orthorhombic Sr3TiO5 (space group Immm) was studied in a learned potential, on a structure that the potential relaxed and DFT didn't, where its V_MLIP (MLIP-relaxed geometry, not DFT-relaxed) equals 14.41 Å^3/atom, its MLFF formation energy E_form of the MLFF-optimised structure without DFT re-optimisation equals -3.239 eV per atom and its ML-potential decomposition energy (negative if stable, structure relaxed by the potential and not by DFT) equals 79 meV atom⁻¹.